Simulation summary

r²SCAN gives LiAs (P21/c) a heat of formation of -0.6 eV atom⁻¹.
r²SCAN gives the (001) facet of tetragonal La2MgCu2 (P4/mbm) a surface energy γ of 1.0 J/m².
r²SCAN predicts that AgPd2F5 (C2/m) has a heat of formation of -1.3 eV atom⁻¹.
r²SCAN gives tetragonal Mn5Ga3 (P4/mmm) a mean atomic volume of 14 Å³ per atom.
r2SCAN+rVV10 gives orthorhombic HgCTe (Pmma) a mean atomic volume of 21 Å³ per atom.
r²SCAN gives BaPdZn (P63/mmc) a G-modulus of 17 GPa and a modulus of elasticity of 46 GPa.
r²SCAN predicts that tetragonal CrPt2 (I4/mmm) has a maximum local magnetic moment of 2.82 μ_B, a J_s of 0.00 T, a magnitude of the spin polarization at the Fermi level of 0.00 % and an energy gain of the FM state over the most stable alternative spin configuration of -380 meV per magnetic atom.
r²SCAN gives Ba3Y2F12 (P4/mbm) a heat of formation of -4.3 eV atom⁻¹.
HSE06 without dispersion (on r2SCAN+rVV10's structures) predicts that monoclinic Pb2ZnO2Cl2 (C2/m) (scheme: MBD-FI, parts: layers) has an exfoliation energy E_exf at the HSE06 level with no vdW term of 4.6 meV/Å².
r2SCAN+rVV10 gives orthorhombic Sc5Hf5Ge6 (Amm2) (remark: 41% if the elements aren't told apart) an area fraction of the dominant facet family in the Wulff shape of 29 %.
In the lab, YbNiSn (Pnma) shows a saturation moment per atom of 0.13 μB (canted ferromagnetic moment). r2SCAN+rVV10 gives orthorhombic YbNiSn (Pnma) a magnetization M of 0.0 μB per atom.
r²SCAN gives orthorhombic SrYAl3O7 (Cmm2) a D_calc of 3.96 g cm⁻³, an energy relative to competing phases of 18 meV/atom and an atomization energy per atom of 6.48 eV atom⁻¹.